First-principles data

| Compound | Space group | Method | Result |
|---|---|---|---|
| DyCo2B2 | I4/mmm | DFT-r2SCAN | phonon-limited resistivity along the most conductive direction at 300 K 9.18 μΩ cm; electrical resistivity anisotropy ratio (max/min) 1.62; phonon contribution to the resistivity at 77 K (Ziman formula, r2SCAN meta-GGA) 1.30 μΩ cm; temperature coefficient of resistivity (TCR) due to electron-phonon scattering at 300 K, calculated with r2SCAN 0.433 % per K; Drude relaxation time at 300 K (r2SCAN) 20.5 fs; plasma energy ħω_p (r2SCAN) 4.40 eV |
| Bi<sub>3</sub>CuTi<sub>5</sub> | P6<sub>3</sub>/mcm | DFT-r2SCAN | magnetic moment per atom 0.00 Bohr magnetons per atom |
| Al<sub>4</sub>Ga<sub>4</sub>Ag | I4/mmm | revTPSS | enthalpy of formation -0.01 eV atom⁻¹ |
| Al<sub>3</sub>MgNOF<sub>12</sub> | P1 | DFT-HSE06 | calculated bandgap energy 4.00 eV |